Calculated properties

formula & symmetry & theory & remark & direction-averaged hole mass m$_h$ (harmonic mean) [m_0] \\
\hline
MgZnO$_2$ & P3m1 & r2SCAN & doubtful & 0.860 \\
C8H4N2Se2 & P21/c & r2SCAN+D3(BJ) & - & 2.796 \\